Relaxed structures from a DFT study of an Al vacancy near the interface of Al2O3 on Al0.25Ga0.75N(0001)

They can include metastable forms and reference structures, such as a clean host or a free molecule. Learned potentials proposed many of the starting structures, and made any amorphous part.

A periodic cell (Al141Ga112H8N150O158, charge -2, net moment 1 μB), relaxed in HSE06:
569
Lattice="11.037 11.47 0 -11.92 11.47 0 -0.3357 -0.4538 23.5157" pbc="T T T"
N 3.045 12.36 0.021
N 5.129 14.654 0.044
N 0.354 21.568 0.046
N 2.536 4.016 0.091
N -0.523 4.791 0.131
N -3.635 5.495 0.074
N 0.801 10.094 0.067
N 2.084 15.475 0.127
N -0.969 16.27 0.131
N -4.076 16.973 0.068
N 0.338 1.676 0.163
N 4.711 6.299 0.207
N -4.554 8.589 0.186
N 6.918 8.6 0.191
N -7.526 9.331 0.238
N -0.088 13.158 0.211
N -3.201 13.871 0.159
N 8.275 13.87 0.159
N 4.267 17.766 0.213
N 1.735 7.084 0.289
N -1.436 7.843 0.33
N 3.944 9.334 0.259
N -2.361 10.922 0.33
N 9.107 10.924 0.333
N -5.367 11.608 0.252
N 6.087 11.638 0.327
N 1.293 18.561 0.296
N -1.879 19.323 0.331
Ga -8.901 10.662 0.71
Al -6.716 12.934 0.73
Al 4.727 12.933 0.736
Ga 1.735 13.654 0.734
Ga -4.587 15.191 0.705
Ga 6.907 15.19 0.697
Ga -0.991 2.993 0.772
Ga 1.237 5.241 0.83
Ga -1.901 5.995 0.82
Ga -4.937 6.768 0.789
Ga 2.563 10.626 0.767
Ga -0.527 11.341 0.817
Ga -9.748 13.659 0.762
Ga -1.455 14.478 0.766
Ga -7.606 15.925 0.766
Ga 3.875 15.941 0.776
Ga 0.778 16.736 0.82
Ga -2.355 17.478 0.819
Ga -5.386 18.235 0.787
Ga -0.961 22.825 0.81
Al 3.484 7.572 0.857
Ga 0.358 8.35 0.861
Ga -2.811 9.096 0.905
Ga 8.664 9.1 0.907
Al -5.812 9.848 0.855
Al 5.661 9.838 0.87
Al -3.658 12.187 0.891
Al 7.838 12.192 0.891
Al 3.046 19.06 0.859
Ga -0.085 19.843 0.864
N -6.492 12.922 2.537
N 1.986 2.3 2.613
N -9.005 10.397 2.62
N -1.02 2.976 2.716
N 4.312 4.493 2.718
N -4.958 6.801 2.744
N 6.516 6.808 2.741
N 3.397 7.568 2.742
N -5.806 9.891 2.743
N 2.553 10.673 2.727
N 4.72 12.868 2.679
N 1.708 13.645 2.708
N -1.405 14.447 2.715
N -4.507 15.232 2.69
N 6.931 15.203 2.694
N 3.864 15.963 2.733
N 2.962 19.027 2.746
N 1.229 5.336 2.77
N -1.873 6.015 2.772
N 0.391 8.32 2.801
N -2.747 9.087 2.821
N 8.714 9.096 2.824
N 5.653 9.895 2.754
N -0.516 11.373 2.757
N 10.925 11.376 2.752
N -3.628 12.134 2.767
N 7.782 12.155 2.767
N 0.794 16.781 2.77
N -2.309 17.496 2.77
N -0.063 19.779 2.805
Ga 0.388 1.719 3.346
Ga 2.543 3.922 3.329
Al -5.422 11.69 3.317
Al 6.052 11.655 3.343
Al 2.994 12.404 3.341
Ga -3.207 13.946 3.343
Ga -6.307 14.61 3.292
Ga 5.184 14.668 3.327
Ga -0.521 4.737 3.373
Ga -3.649 5.505 3.361
Ga 4.744 6.264 3.351
Al 1.678 7.048 3.381
Ga -1.409 7.803 3.386
Ga -4.523 8.589 3.409
Ga 6.945 8.579 3.41
Ga -7.567 9.37 3.381
Ga 3.865 9.363 3.353
Ga 0.811 10.119 3.403
Ga -2.302 10.888 3.399
Ga 9.154 10.9 3.398
Ga -0.085 13.172 3.358
Ga 8.274 13.953 3.36
Ga 2.099 15.452 3.351
Ga -0.98 16.223 3.384
Ga -4.094 16.978 3.361
Ga 4.311 17.755 3.359
Al 1.238 18.529 3.383
Ga -1.862 19.282 3.39
Ga 0.316 21.606 3.436
N -5.393 11.647 5.237
N 6.072 11.649 5.247
N 0.292 1.723 5.318
N -2.712 2.478 5.324
N 2.536 3.98 5.298
N -0.557 4.707 5.344
N -3.672 5.544 5.318
N -6.686 6.311 5.319
N 4.79 6.313 5.314
N 1.661 7.043 5.283
N -1.444 7.837 5.34
N -7.639 9.381 5.316
N 3.836 9.388 5.306
N 2.958 12.368 5.261
N -0.132 13.194 5.318
N -3.14 13.947 5.313
N -6.279 14.683 5.272
N 5.194 14.684 5.287
N 2.098 15.448 5.305
N -0.996 16.179 5.347
N -4.112 17.018 5.319
N 1.22 18.507 5.285
N -1.893 19.307 5.343
N -4.491 8.563 5.363
N 6.983 8.563 5.363
N -10.668 10.12 5.364
N 0.825 10.129 5.351
N -2.3 10.835 5.356
N 9.164 10.84 5.354
N -8.537 12.344 5.535
Ga 2.11 2.169 5.917
Al -0.976 2.955 5.942
Ga -4.07 3.735 5.92
Ga 4.311 4.486 5.876
Ga 1.227 5.243 5.938
Ga -1.872 6.022 5.918
Al -4.95 6.81 5.912
Al 6.522 6.802 5.908
Ga -8.05 7.586 5.922
Ga 3.428 7.575 5.914
Ga 0.347 8.326 5.938
Al -2.746 9.086 5.932
Al 8.73 9.088 5.934
Ga -5.85 9.888 5.916
Ga 5.628 9.867 5.915
Al 2.549 10.631 5.927
Ga -3.647 12.15 5.914
Ga 7.841 12.152 5.926
Ga -6.791 12.886 5.861
Ga 4.729 12.899 5.903
Ga 1.649 13.664 5.946
Al -1.426 14.428 5.942
Ga -4.526 15.195 5.903
Ga 3.873 15.978 5.895
Ga -2.325 17.495 5.923
Ga -0.102 19.799 5.946
Ga -0.088 -0.066 5.967
Al -8.932 10.644 5.956
Ga -0.534 11.389 5.964
Ga 0.775 16.727 5.952
N 4.268 4.496 7.832
N -4.947 6.806 7.803
N 6.53 6.808 7.801
N -2.725 9.097 7.832
N 8.748 9.098 7.834
N 2.567 10.608 7.83
N 3.826 15.962 7.838
N -0.063 -0.053 7.933
N -0.992 2.907 7.863
N -4.048 3.702 7.877
N 1.247 5.233 7.929
N -1.863 6.012 7.866
N -8.045 7.61 7.879
N 3.431 7.623 7.873
N 0.347 8.319 7.891
N -5.894 9.874 7.872
N 5.583 9.877 7.866
N -8.928 10.555 7.875
N -0.495 11.42 7.925
N -3.628 12.174 7.884
N 7.837 12.176 7.89
N -6.73 12.921 7.874
N 4.715 12.915 7.857
N 1.616 13.698 7.928
N -1.421 14.376 7.859
N -4.48 15.174 7.868
N 0.808 16.694 7.932
N -2.305 17.48 7.868
N -0.102 19.776 7.897
N 2.031 2.247 7.958
Ga -6.72 6.295 8.416
Ga 4.754 6.289 8.408
Ga -4.52 8.622 8.436
Ga 6.958 8.615 8.436
Ga -8.527 12.39 8.425
Al -3.176 13.92 8.45
Ga -6.294 14.7 8.431
Ga 5.183 14.705 8.44
Al 0.33 1.694 8.542
Al -2.733 2.45 8.458
Al 2.567 3.967 8.475
Ga -0.569 4.716 8.497
Ga -3.637 5.524 8.466
Ga 1.677 7.05 8.502
Ga -1.422 7.792 8.502
Al -7.621 9.369 8.483
Al 3.855 9.376 8.467
Ga -10.676 10.088 8.549
Ga 0.809 10.095 8.535
Ga -2.285 10.889 8.494
Ga 9.194 10.887 8.499
Ga -5.418 11.669 8.5
Ga 6.057 11.661 8.5
Ga 2.952 12.391 8.509
Al -0.114 13.161 8.54
Al 2.128 15.44 8.48
Ga -1.016 16.187 8.501
Ga -4.084 16.988 8.46
Ga 1.236 18.523 8.508
Ga -1.868 19.26 8.506
N -2.707 2.471 10.345
N -6.708 6.275 10.34
N 4.77 6.28 10.335
N -3.143 13.944 10.338
N 2.654 3.988 10.397
N -3.668 5.536 10.419
N -4.537 8.695 10.376
N 6.937 8.699 10.374
N -7.616 9.405 10.382
N 3.853 9.415 10.368
N -2.26 10.883 10.446
N -6.315 14.747 10.379
N 5.16 14.739 10.38
N 2.21 15.449 10.393
N -4.11 17.007 10.416
N 0.295 1.679 10.504
N -0.605 4.698 10.476
N 1.693 7.028 10.485
N -1.416 7.759 10.453
N -10.635 10.039 10.518
N 0.852 10.044 10.504
N 9.21 10.883 10.451
N -5.449 11.672 10.474
N 6.016 11.676 10.465
N -8.551 12.357 10.456
N 2.925 12.362 10.482
N -0.138 13.153 10.496
N -1.045 16.168 10.477
N 1.252 18.497 10.488
N -1.86 19.228 10.457
Ga -4.075 3.716 10.915
Ga 1.234 5.196 10.888
Ga -4.519 15.185 10.911
Ga 0.79 16.67 10.889
Ga 2.092 2.221 11.033
Al -1.022 2.931 11.038
Al 4.383 4.561 10.984
Ga -4.973 6.867 10.957
Ga 6.503 6.866 10.954
Ga -7.982 7.596 10.974
Ga 3.496 7.595 10.966
Ga -2.729 9.107 10.994
Ga 8.746 9.107 10.998
Al -5.88 9.908 10.991
Al 5.593 9.907 10.985
Ga -6.804 12.981 10.999
Ga 4.681 12.982 11.025
Al -1.466 14.403 11.038
Al 3.941 16.03 10.986
Ga 0.341 8.253 11.142
Al -8.923 10.609 11.096
Al 2.553 10.601 11.11
Ga -3.636 12.162 11.051
Ga 7.839 12.158 11.053
Ga 1.641 13.7 11.063
Ga -0.103 19.725 11.147
Ga -1.939 6.009 11.168
Ga -11.981 11.288 11.183
Ga -0.501 11.285 11.179
Ga -2.385 17.479 11.167
H -3.567 12.206 12.591
H 7.865 12.189 12.594
O 1.143 4.982 12.722
O -4.876 7.345 12.725
O 6.607 7.348 12.722
O -6.138 9.904 12.734
O 5.335 9.908 12.728
O -4.582 14.839 12.749
O 0.714 16.457 12.721
O -7.598 7.475 12.778
O 3.884 7.483 12.772
O -2.406 8.961 12.82
O -7.176 13.487 12.839
O 4.297 13.489 12.849
O 6.892 14.838 12.751
O -7.185 16.23 12.757
O 4.292 16.226 12.755
O -2.846 20.428 12.823
O -1.074 2.973 12.868
O -8.884 10.79 12.904
O 2.594 10.789 12.909
O -1.514 14.445 12.868
O 1.885 2.418 12.979
O -2.475 6.115 13.007
O 0.237 7.873 13.049
O -0.238 10.725 12.989
O 1.437 13.896 12.99
O -2.913 17.581 13.007
O -0.686 22.195 12.994
O -0.204 19.341 13.053
Al -3.317 7.65 13.553
Al -6.228 14.846 13.621
Al 5.25 14.85 13.627
Al -3.755 19.115 13.555
Al -2.72 2.851 13.745
Al 0.526 3.534 13.65
Al -6.153 8.291 13.693
Al 5.33 8.293 13.691
Al -3.165 14.316 13.746
Al 0.07 15.028 13.664
Al 3.997 6.043 13.794
Al 0.832 6.366 13.783
Al -7.311 10.732 13.831
Al 4.169 10.733 13.832
Al 3.555 17.507 13.799
Al 0.395 17.837 13.785
Al -0.9 9.193 13.941
Al -1.339 20.665 13.943
Al -8.586 13.62 13.973
Al 2.885 13.629 13.984
Al -10.336 11.154 14.184
Al 1.141 11.151 14.188
O -0.374 5.377 14.608
O 2.412 6.17 14.642
O -3.226 12.749 14.627
O 8.25 12.749 14.617
O -0.807 16.823 14.597
O 1.97 17.634 14.648
Al -2.149 5.71 14.796
O -4.508 8.56 14.752
O 6.973 8.561 14.751
O -6.375 11.868 14.819
O 5.106 11.87 14.816
Al -2.588 17.173 14.795
O -6.37 6.775 14.914
O 5.109 6.782 14.911
O -7.231 9.302 14.866
O 4.251 9.307 14.866
O -7.762 14.98 14.851
O 3.712 14.991 14.85
O -2.456 3.958 15.047
O -1.892 7.609 14.989
O -8.817 12.156 14.996
O 2.663 12.157 14.996
O -2.894 15.423 15.047
O -2.324 19.07 14.989
O 0.441 0.804 15.053
O 0.752 9.649 15.125
O -1.994 10.196 15.112
O 9.483 10.195 15.113
O 0.003 12.269 15.063
O -5.221 14.377 15.081
O 6.252 14.379 15.085
O 0.309 21.122 15.124
Al 9.73 11.917 15.25
Al -1.748 11.917 15.259
O 0.837 3.354 15.388
Al -4.873 12.551 15.435
Al 6.609 12.553 15.433
O 0.403 14.819 15.397
O -3.957 5.85 15.536
O -4.396 17.319 15.532
Al -3.462 9.538 15.834
Al 8.016 9.538 15.837
Al -4.965 7.239 16.006
Al 6.515 7.238 16.005
Al -3.975 4.137 16.183
Al -4.416 15.605 16.183
Al -0.118 4.743 16.322
Al -0.559 16.208 16.327
Al 2.361 6.345 16.414
O -4.2 11.005 16.401
O 7.275 11.005 16.4
Al -7.407 12.223 16.361
Al 4.078 12.222 16.356
Al 1.918 17.814 16.419
Al 0.551 1.928 16.55
Al -7.448 9.025 16.556
Al 4.032 9.028 16.555
Al 0.114 13.397 16.557
Al -7.56 15.319 16.594
Al 3.916 15.325 16.592
O -8.964 8.096 16.723
O 2.518 8.098 16.723
O -1.172 1.288 16.767
O -1.734 5.696 16.819
Al 0.991 9.106 16.773
O -1.603 12.753 16.778
O -2.17 17.159 16.814
Al 0.548 20.579 16.771
O 0.748 6.137 16.869
Al -1.834 7.475 16.912
O 0.303 17.606 16.866
Al -2.272 18.94 16.91
O -3.493 8.174 16.979
O -5.761 12.797 17.035
O 5.718 12.798 17.033
O -3.931 19.639 16.975
O 3.383 13.731 17.143
O -6.168 7.94 17.22
O 5.316 7.952 17.218
O -8.096 13.73 17.157
O -5.981 15.881 17.235
O 5.493 15.879 17.236
O 3.278 5.113 17.277
O -0.67 8.778 17.3
O -7.521 10.654 17.294
O 3.955 10.66 17.297
O 2.83 16.579 17.286
O -1.114 20.246 17.299
O -0.206 3.41 17.542
O -0.64 14.878 17.551
O -2.984 3.702 17.663
O -3.419 15.17 17.663
Al -1.86 2.386 17.946
Al -4.749 11.747 17.927
Al 6.731 11.749 17.926
O -10.432 12.78 17.977
O 1.069 12.79 17.994
Al -2.303 13.852 17.952
O -9.916 9.8 18.357
O 1.565 9.803 18.36
Al -2.397 5.243 18.556
O -3.424 12.568 18.641
O 8.051 12.574 18.64
Al -2.835 16.713 18.556
Al 2.833 13.707 18.825
O -1.754 7.127 18.861
Al -6.414 7.581 18.944
Al 5.067 7.591 18.942
Al -8.61 13.722 18.857
O -2.193 18.585 18.855
Al -1.2 9.203 18.98
Al -1.644 20.68 18.977
O -5.573 10.696 19.081
O 5.902 10.709 19.087
Al -10.398 11.388 19.089
Al 1.079 11.383 19.101
Al -6.022 16.028 19.065
Al 5.449 16.015 19.06
O 2.11 3.594 19.198
Al 2.931 5.224 19.241
O -7.742 8.725 19.249
O -2.795 10.017 19.208
O 8.677 10.019 19.203
Al -7.397 10.566 19.213
Al 4.082 10.571 19.216
O -0.634 10.921 19.188
O 1.663 15.06 19.215
Al 2.485 16.69 19.248
O -1.078 22.392 19.185
Al 0.279 3.371 19.329
O 4.651 5.929 19.282
O 3.739 8.736 19.255
Al -0.167 14.84 19.339
O 4.206 17.386 19.295
O 1.686 6.567 19.352
O -8.521 11.992 19.447
O 1.242 18.031 19.356
O -0.923 2.067 19.475
O -0.831 4.853 19.467
Al 1.943 8.367 19.529
O 2.955 11.995 19.469
O -1.362 13.533 19.481
O -7.12 14.679 19.534
O 4.344 14.665 19.537
O -1.27 16.319 19.481
Al 1.499 19.837 19.524
O -3.948 5.115 19.576
Al -2.075 11.86 19.569
Al 9.405 11.866 19.565
O -4.378 16.597 19.571
Al -0.186 6.571 19.691
Al -4.367 9.596 19.722
Al 7.107 9.609 19.732
Al -0.629 18.044 19.694
O -4.987 8.008 19.804
O 6.489 8.021 19.809
O 0.12 8.425 19.956
O -0.327 19.894 19.952
O -10.333 11.119 21
O 1.141 11.123 21.019
O 0.545 3.546 21.201
O 3.051 5.044 21.157
O -7.504 10.524 21.166
O 3.976 10.53 21.191
O -5.194 13.499 21.193
O 6.271 13.485 21.226
O 0.101 15.009 21.221
O 2.604 16.507 21.176
O -9.433 8.585 21.338
O 2.046 8.592 21.345
O -2.637 11.995 21.291
O 8.835 11.997 21.286
O -8.527 13.675 21.378
O 2.955 13.673 21.428
Al 4.78 14.33 21.436
O -6.123 16.177 21.402
O 5.347 16.154 21.424
O -2.541 3.767 21.48
Al -3.889 5.042 21.525
O -0.675 6.278 21.452
O -4.238 9.663 21.489
O 7.228 9.68 21.499
Al -6.685 14.337 21.45
O -2.981 15.243 21.482
Al -4.329 16.522 21.526
O -1.117 17.755 21.456
O -3.463 6.838 21.605
O -6.659 7.554 21.589
O 4.815 7.564 21.596
O -1.459 9.193 21.621
Al 0.471 9.518 21.636
Al 2.735 11.844 21.557
Al -8.743 11.85 21.552
O -3.907 18.322 21.606
O -1.911 20.668 21.611
Al 0.03 20.994 21.625
Al 2.239 3.561 21.746
Al -0.883 4.459 21.746
Al -1.331 15.938 21.739
Al -4.856 7.986 21.762
Al 6.617 7.995 21.765
Al -3.594 13.514 21.785
Al 7.885 13.511 21.786
Al 1.793 15.029 21.761
Al 4.463 5.816 21.863
Al -7.81 8.922 21.896
Al 3.665 8.924 21.912
Al 4.022 17.284 21.865
Al -1.854 7.454 22.022
Al -2.736 10.393 22.032
Al 8.741 10.398 22.033
Al -2.297 18.934 22.023
H -0.026 1.19 22.661
H -5.653 11.096 22.749
H -0.433 12.682 22.708
H 1.37 6.648 22.786
H 5.783 11.164 22.819
H 0.927 18.134 22.794
N -8.759 11.919 23.504
N -6.679 14.219 23.496
